Cs3MnBr5 (I4/mcm); r²SCAN+U+rVV10; shear modulus: 8 GPa; Young's modulus of elasticity: 20 GPa
SrCaS2 (I41/amd); DFT (r2SCAN); shear modulus: 38 GPa; Young's modulus of elasticity: 94 GPa
Fe2Al5 (P4/mmm); DFT (r2SCAN); shear modulus: 58 GPa; Young's modulus of elasticity: 146 GPa
Sr4Sb2O9 (P2_1/c); DFT (r2SCAN); shear modulus: 61 GPa; Young's modulus of elasticity: 157 GPa
MnFeSc2O6 (Ibca); r²SCAN+U; shear modulus: 77 GPa; Young's modulus of elasticity: 201 GPa
Ho5Cr2O12 (C2); r²SCAN+U; shear modulus: 81 GPa; Young's modulus of elasticity: 211 GPa
AlB2-type TiB2 (P6/mmm); DFT (r2SCAN); shear modulus: 266.4 GPa; Young's modulus of elasticity: 596 GPa; vs measured: shear modulus 259 GPa (polycrystal, dynamic resonance), Young's modulus 510 GPa (fibre)
calcium metaborate (P2_1/c); DFT (r2SCAN); shear modulus: 107 GPa; Young's modulus of elasticity: 265 GPa
potassium trivanadate (P2_1/m); r²SCAN+rVV10; shear modulus: 28 GPa; Young's modulus of elasticity: 72 GPa
sodium sulfate (Pnma); DFT (r2SCAN); shear modulus: 24 GPa; Young's modulus of elasticity: 62 GPa; vs measured: Na2SO4 (thenardite, Fddd): shear modulus 22.3 GPa (single crystal, 298 K, isotropic average)
nickel manganite (P2/m); r²SCAN+U; shear modulus: 73 GPa; Young's modulus of elasticity: 187 GPa
Zr2MoReN4 (Pmn2_1); DFT (r2SCAN); shear modulus: 168 GPa; Young's modulus of elasticity: 423 GPa